Within scalar-relativistic r2SCAN, a two-atom system of uncharged Si and Co in free space (lowest state found, positive when the dipole vector (− to +) points toward Co) is found to have a dipole moment at R = 0.5 Å of 1.01 D, a dipole moment at R = 0.6 Å of 1.34 D, a dipole moment at R = 0.7 Å of 3.10 D, a dipole moment at R = 0.8 Å of 3.41 D, a dipole moment at R = 0.9 Å of 4.06 D and a dipole moment at R = 1 Å of 2.85 D.
Within scalar-relativistic r2SCAN, a two-atom system of uncharged Be and Zr in free space (lowest state found, positive when the dipole vector (− to +) points toward Zr) is found to have a dipole moment at R = 0.35 Å of 0.21 D, a dipole moment at R = 0.4 Å of 0.22 D, a dipole moment at R = 0.45 Å of 1.13 D, a dipole moment at R = 0.5 Å of 1.47 D, a dipole moment at R = 0.6 Å of 2.24 D and a dipole moment at R = 0.7 Å of 2.99 D.
gaseous Mg(NH2)(OtBu) (name: amido(tert-butoxo)magnesium) was studied in ωB97M-V without VV10//ωB97X-D3(BJ), where its molecular dipole moment equals 0.47 D.
Within scalar-relativistic r2SCAN, an isolated pair of neutral I and Cs atoms (lowest electronic state found, positive if the Cs end is positive) is found to have a dipole moment at R = 0.8 Å of -0.29 D, a dipole moment at R = 0.9 Å of 0.54 D, a dipole moment at R = 1 Å of 0.82 D, a dipole moment at R = 1.1 Å of 1.36 D, a dipole moment at R = 1.2 Å of 1.60 D and a dipole moment at R = 1.3 Å of 1.55 D.
Within ωB97X-D3(BJ), gaseous Rh(C2H4)(C2H5)CpI is found to have a molecular dipole moment of 5.46 D.
gaseous BMe2(NMe3) (name: dimethyl(trimethylamine)boron) was studied in ωB97M-V without VV10//ωB97X-D3(BJ), where its molecular dipole moment equals 4.81 D.
Within PBE0-D3(BJ), gaseous Sc(NH2)3 is found to have a μ of 0.00 D, a HOMO eigenvalue of -6.69 eV, a calculated E_LUMO − E_HOMO of 5.59 eV, a zero-point energy (ZPE) of 190.9 kJ/mol, a S°(298 K) of 343 J/(mol K) and a harmonic wavenumber of the most intense infrared absorption of 667 cm⁻¹.
gaseous MoCl5 (name: molybdenum pentachloride) was studied in ωB97M-V without VV10//ωB97X-D3(BJ), where its molecular dipole moment equals 1.14 D.
a two-atom system of uncharged H and Na in free space (lowest state found, positive when the dipole vector (− to +) points toward Na) was studied in scalar-relativistic r2SCAN, where its dipole moment at R = 0.25 Å equals 1.54 D, its dipole moment at R = 0.3 Å equals 1.57 D, its dipole moment at R = 0.35 Å equals 1.59 D, its dipole moment at R = 0.4 Å equals 1.62 D, its dipole moment at R = 0.45 Å equals 1.68 D and its dipole moment at R = 0.5 Å equals 1.79 D.
Within PBE0-D3(BJ), gaseous Bi(OH)3 is found to have a μ of 1.00 D, a HOMO eigenvalue of -8.19 eV, a calculated E_LUMO − E_HOMO of 7.24 eV, a zero-point energy (ZPE) of 102.3 kJ/mol, a S°(298 K) of 346 J/(mol K) and a harmonic wavenumber of the most intense infrared absorption of 556 cm⁻¹.
a two-atom system of uncharged S and Y in free space (lowest state found, positive when the dipole vector (− to +) points toward Y) was studied in scalar-relativistic r2SCAN, where its dipole moment at R = 0.2 Å equals 0.20 D, its dipole moment at R = 0.25 Å equals -0.48 D, its dipole moment at R = 0.3 Å equals -1.47 D, its dipole moment at R = 0.35 Å equals -2.41 D, its dipole moment at R = 0.4 Å equals -3.09 D and its dipole moment at R = 0.45 Å equals 1.10 D.
Within ωB97M-V without VV10//ωB97X-D3(BJ), gaseous TaCl3(OMe) (name: trichloro(methoxo)tantalum) is found to have a molecular dipole moment of 3.75 D.
gaseous AsHBr2 (name: dibromoarsine) was studied in ωB97M-V without VV10//ωB97X-D3(BJ), where its molecular dipole moment equals 1.75 D.
Within scalar-relativistic r2SCAN, a two-atom system of uncharged Os and Pt in free space (lowest state found, positive when the dipole vector (− to +) points toward Pt) is found to have a dipole moment at R = 0.45 Å of -0.72 D, a dipole moment at R = 0.5 Å of -0.97 D, a dipole moment at R = 0.6 Å of -2.17 D, a dipole moment at R = 0.7 Å of 0.38 D, a dipole moment at R = 0.8 Å of -1.70 D and a dipole moment at R = 0.9 Å of -1.24 D.
gaseous MoH(O)(OH)F2 was studied in ωB97X-D3(BJ), where its molecular dipole moment equals 3.20 D.
Within scalar-relativistic r2SCAN, a two-atom system of uncharged Cs and Bi in free space (lowest state found, positive when the dipole vector (− to +) points toward Bi) is found to have a dipole moment at R = 0.4 Å of -4.65 D, a dipole moment at R = 0.45 Å of -4.77 D, a dipole moment at R = 0.5 Å of -3.34 D, a dipole moment at R = 0.6 Å of -1.03 D, a dipole moment at R = 0.7 Å of 0.14 D and a dipole moment at R = 0.8 Å of 0.63 D.
Within rev-vdW-DF2, gaseous Al2(C4H7O3)2(Me)4 (C4H7O3 has SMILES COC(=O)C(C)[O-]) (from the crystal with space group P21/c, 2 formula units per primitive cell, hypothetical packing copied from the Ga analogue) is found to have a molecular dipole moment of 0.00 D, a minimum harmonic wave number of 27 cm⁻¹, a mean Al–O bond distance of 1.917 Å and a mean Al–C bond distance of 1.979 Å.
a two-atom system of uncharged Zn and Cd in free space (lowest state found, positive when the dipole vector (− to +) points toward Cd) was studied in scalar-relativistic r2SCAN, where its dipole moment at R = 0.35 Å equals 0.04 D, its dipole moment at R = 0.4 Å equals 1.31 D, its dipole moment at R = 0.45 Å equals 3.00 D, its dipole moment at R = 0.5 Å equals -1.50 D, its dipole moment at R = 0.6 Å equals -1.72 D and its dipole moment at R = 0.7 Å equals -1.73 D.
gaseous Ni(O2CH)2 (name: bis(formato)nickel) was studied in ωB97M-V without VV10//ωB97X-D3(BJ) (remark: a ground state's spin is unsure), where its molecular dipole moment equals 0.72 D.
gaseous Co(C5Me5)2 (from the crystal with space group Cmce, 2 formula units per primitive cell) was studied in rev-vdW-DF2, where its molecular dipole moment equals 0.03 D and its mean Co–C bond distance equals 2.097 Å.
Within ωB97M-V without VV10//ωB97X-D3(BJ), gaseous SnH3(SiH3) (name: trihydrido(silyl)tin) is found to have a molecular dipole moment of 0.28 D.
Within scalar-relativistic r2SCAN, a two-atom system of uncharged In and W in free space (lowest state found, positive when the dipole vector (− to +) points toward W) is found to have a dipole moment at R = 0.4 Å of -0.06 D, a dipole moment at R = 0.45 Å of 2.41 D, a dipole moment at R = 0.5 Å of 4.02 D, a dipole moment at R = 0.6 Å of 1.95 D, a dipole moment at R = 0.7 Å of 4.42 D and a dipole moment at R = 0.8 Å of 4.26 D.
Within rev-vdW-DF2, gaseous Mn2(CO)10 (from the crystal with space group C2/c, 2 formula units per primitive cell) is found to have a molecular dipole moment of 0.00 D, a minimum harmonic wave number of 45 cm⁻¹, a mean Mn–C bond distance of 1.831 Å and a mean Mn-Mn bond length of 2.912 Å.
Within PBE0-D3(BJ), gaseous VCl4 is found to have a μ of 0.00 D, a HOMO eigenvalue of -8.09 eV, a calculated E_LUMO − E_HOMO of 3.28 eV, a zero-point energy (ZPE) of 14.8 kJ/mol, a S°(298 K) of 364 J/(mol K) and a harmonic wavenumber of the most intense infrared absorption of 490 cm⁻¹.